DFT results

With PBE, we obtain for the (10-10) surface of WSiC2 in P63mc (8.1 Å film) a surface energy of 1.56 J/m^2.

Calculations on trigonal Cd3SSeTe (11-20) in P3m1, #156 (6.5 Å thick layer) with PBE (remark: doubtful: it includes the strain energy of another functional's geometry) yield a surface energy of 0.24 J/m^2.

Calculations on the (110) surface of NiSi2 in Fm-3m (11.4 Å film) with r2SCAN yield a surface energy of 1.22 J/m^2.

Calculations on pyrite iron disulfide (001) in Pa-3, #205 (8.0 Å thick layer) with PET-OMat-S (machine-learned potential) yield a surface energy of 1.00 J/m^2.

With PBEsol, we obtain for L21 FeCo2In (110) (4.2 Å thick layer) a surface energy of 1.71 J/m^2.

Calculations on the (11-20) surface of rhombohedral Al4C3 in R-3m (6.7 Å film) with PET-OMAD-S (machine-learned potential) yield a surface energy of 1.94 J/m^2.

Calculations on δ-tungsten mononitride (11-20) (5.7 Å thick layer) with PBE yield a surface energy of 1.66 J/m^2.

Calculations on trigonal GaAlP2 (11-20) in P3m1, #156 (5.8 Å thick layer) with PBE yield a surface energy of 0.79 J/m^2.

With MACE-MPA-0 (machine-learned potential), we obtain for monoclinic GeSiO4 (010) in P21/c, #14 (10.9 Å thick layer) a surface energy of 0.95 J/m^2.

Calculations on orthorhombic cobalt ditelluride (010) in Pnnm, #58 (6.3 Å thick layer) with MACE-MPA-0 (machine-learned potential) yield a surface energy of 0.34 J/m^2.

Calculations on orthorhombic Ta2WSi6 (001) in C222, #21 (6.5 Å thick layer) with PET-OMat-S (machine-learned potential) yield a surface energy of 1.97 J/m^2.

With PBE, we obtain for the (11-20) facet of trigonal ZnGeN2 (zinc germanium nitride) in P3m1, #156 (6.4 Å thick layer) a surface energy of 1.05 J/m^2.

Calculations on the (11-20) surface of Ge3C in P3m1 (5.3 Å film) with PET-OMAD-S (machine-learned potential) yield a surface energy of 0.69 J/m^2.

Calculations on tetragonal RhCo4 (110) in I4/m, #87 (7.9 Å thick layer) with r2SCAN (remark: doubtful: it includes the strain energy of another functional's geometry) yield a surface energy of 2.59 J/m^2.

Calculations on the (10-10) surface of ZrTi2 in P6/mmm (16.1 Å film) with PBEsol yield a surface energy of 2.22 J/m^2.

Calculations on rock-salt thallium bromide (110) (4.6 Å thick layer) with PET-MAD-S 1.6 (machine-learned potential) yield a surface energy of 0.12 J/m^2.

With SevenNet-0 (machine-learned potential), we obtain for the (100) surface of ZrTiO4 in I-4m2 (3.9 Å film) a surface energy of 0.56 J/m^2.

Calculations on the (11-20) surface of GaAl2P3 in P3m1 (5.8 Å film) with PBE (remark: doubtful: it includes the strain energy of another functional's geometry) yield a surface energy of 0.90 J/m^2.

With PBE, we obtain for MnP-type nickel monosilicide (001) in Pnma, #62 (5.6 Å thick layer) a surface energy of 1.79 J/m^2.

Calculations on tetragonal Al5PAs4 (100) in I-4m2, #119 (4.0 Å thick layer) with LDA (remark: doubtful: it includes the strain energy of another functional's geometry) yield a surface energy of 0.82 J/m^2.

With PET-OMAD-S (machine-learned potential), we obtain for orthorhombic HgGeSe2 (100) in Pmn21, #31 (7.8 Å thick layer) a surface energy of 0.35 J/m^2.

Calculations on alpha-quartz germanium dioxide (10-11) in P3221, #154 (10.5 Å thick layer) with WC (remark: doubtful: it includes the strain energy of another functional's geometry) yield a surface energy of 1.23 J/m^2.

With r2SCAN, we obtain for monoclinic In2GaAl3As6 (100) in C2/m, #12 (20.4 Å thick layer) a surface energy of 0.51 J/m^2.

Calculations on rhombohedral InGaS3 (11-20) in R3c, #161 (9.5 Å thick layer) with PBEsol+D3(BJ) (remark: doubtful: it includes the strain energy of another functional's geometry) yield a surface energy of 0.85 J/m^2.

With LDA, we obtain for cubic barium chloride (111) (8.4 Å thick layer) a surface energy of 0.27 J/m^2.

With r2SCAN, we obtain for the (11-20) surface of Ti2CN in R-3m (6.0 Å film) (remark: doubtful: it includes the strain energy of another functional's geometry) a surface energy of 3.45 J/m^2.

Calculations on tetragonal BaCdSbF (100) in P4/nmm, #129 (9.3 Å thick layer) with PET-MAD-S 1.6 (machine-learned potential) yield a surface energy of 0.59 J/m^2.

Calculations on tetragonal AgO4I (110) in I-42m, #121 (7.4 Å thick layer) with SevenNet-l3i5 (machine-learned potential) yield a surface energy of 0.03 J/m^2.

Calculations on the (110) surface of Sc2BC2 in I4/mmm (9.4 Å film) with LDA (remark: doubtful: it includes the strain energy of another functional's geometry) yield a surface energy of 1.47 J/m^2.

Calculations on the (100) surface of In2GaAs3 in Imm2 (6.3 Å film) with MACE-MPA-0 (machine-learned potential) yield a surface energy of 0.49 J/m^2.

With PBEsol, we obtain for tetragonal ScCo2Si2 (100) in I4/mmm, #139 (3.7 Å thick layer) a surface energy of 2.39 J/m^2.

With SevenNet-0 (machine-learned potential), we obtain for trigonal InAlAsSb (11-20) in P3m1, #156 (4.3 Å thick layer) a surface energy of 0.28 J/m^2.